First-principles data

formula  symmetry  system  method  result  lab value
NaInS2  R-3m  neutral In vacancy  r2SCAN+rVV10  change in total cell magnetization due to one vacancy 1 Bohr magnetons  -
MAX-phase V₂GaC  -  -  DFT (r2SCAN)  crystal density 6.47 g/cm^3; energy above the lowest-energy combination of other phases -62 meV atom⁻¹; E_coh 5.52 eV/atom; density of states at the Fermi level 0.58 per eV per atom  density = 6.39 g/cm³ (theoretical density from lattice parameters)
Ti₂Ge  P4/nmm  -  DFT (r2SCAN)  crystal density 5.72 g/cm^3; energy above the lowest-energy combination of other phases 25 meV atom⁻¹; E_coh 5.06 eV/atom; density of states at the Fermi level 0.64 per eV per atom  -
Co₃Ni  P6₃/mmc  Hᵢ defect  DFT (r2SCAN)  binding energy of an extra hydrogen atom to the host lattice -0.16 eV; change in cell volume induced by one extra hydrogen atom 2.4 Å³; change in the cell's net magnetic moment due to a single hydrogen interstitial 0.28 Bohr magnetons; drop in the cell's total magnetization with one H atom added -0.28 Bohr magnetons  -
barium fluosilicate (BaSiF₆)  R3̄m  (101̄0)-oriented surface  DFT (r2SCAN)  surface formation energy 0.40 J m-2  -
Ta₂Nb₂Pb₂C₃  P3̄m1  -  DFT (r2SCAN)  volume per atom 16.4 Å^3/atom  -
Ho₂Ni₁₂As₇  P6̄  (202̄1)-oriented surface, without spin polarization  DFT (r2SCAN)  surface formation energy 1.30 J m-2  -
Ba2BiAlO6  R-3m  -  DFT (r2SCAN)  crystal density 7.07 g/cm^3; energy above the lowest-energy combination of other phases 56 meV atom⁻¹; E_coh 5.12 eV/atom  -